First-principles data

SiH3N(CH3)2 adsorbed on Co/Si-terminated CoSi(100) precovered with 1.3 iPr-amd per nm², 1.56 nm² cell, iPr-amd: N,N'-diisopropylacetamidinate / rev-vdW-DF2 (remark: it may split as it lands) / q_ads (Bader): -0.22 e / adsorption-induced work function shift Δφ: -0.20 eV / highest adsorbate normal-mode frequency (harmonic approximation): 3006 cm^-1
Cl2 adsorbed on α-cristobalite SiO2(101) with 2.4 –OSi(CH3)3 and 2.4 –OH per nm², adsorbed as the whole molecule, 0.61 per square nanometre / r²SCAN+rVV10 (remark: distant slab atoms move, so it may depend on the cell's size; one of several forms of this termination; at best metastable, as a reacted form is lower in r2SCAN+rVV10) / adsorbate net charge from Bader analysis: -0.02 e / adsorption-induced vacuum level shift: 0.08 eV
adsorbed HCl on Ir(111) with preadsorbed Cl at 6.8 atoms/nm², slab cell with a surface area of 1.03 nm² / rev-vdW-DF2 (remark: an adsorbed state may be short-lived) / q_ads (Bader): -0.03 e / adsorption-induced work function shift Δφ: 0.30 eV / highest adsorbate normal-mode frequency (harmonic approximation): 2518 cm^-1
adsorbed CHCHC on Ni–Si-terminated NiSi(010) (lattice constants ordered b < a < c) / rev-vdW-DF2 / q_ads (Bader): -2.19 e / adsorption-induced work function change at a coverage of one adsorbate per 1.16 nm²: -0.34 eV / highest adsorbate normal-mode frequency (harmonic approximation): 3008 cm^-1
SiH4 adsorbed on the (111) face of rhodium with an existing adlayer of 1.3 acac/nm², 1.57 nm² cell, acac: acetylacetonate / rev-vdW-DF2 (remark: it may split as it lands) / q_ads (Bader): 0.01 e / adsorption-induced work function shift Δφ: 0.07 eV / highest adsorbate normal-mode frequency (harmonic approximation): 2195 cm^-1
adsorbed COH on Si-terminated CoSi2(111) / rev-vdW-DF2 / q_ads (Bader): -0.68 e / adsorption-induced work function change at a coverage of one adsorbate per 1.12 nm²: -0.40 eV / highest adsorbate normal-mode frequency (harmonic approximation): 3447 cm^-1
cyclic surface species cyclo[CH2CH2CHCHCH] on the mixed aluminum/scandium-terminated Al3Sc(111) face / rev-vdW-DF2 / q_ads (Bader): -0.69 e / adsorption-induced work function change at a coverage of one adsorbate per 1.16 nm²: -0.50 eV / highest adsorbate normal-mode frequency (harmonic approximation): 3108 cm^-1
CHCHNH on the Al/Ni-terminated (110) surface of NiAl / rev-vdW-DF2 / q_ads (Bader): -1.20 e / adsorption-induced work function change at a coverage of one adsorbate per 0.94 nm²: -0.66 eV / highest adsorbate normal-mode frequency (harmonic approximation): 3452 cm^-1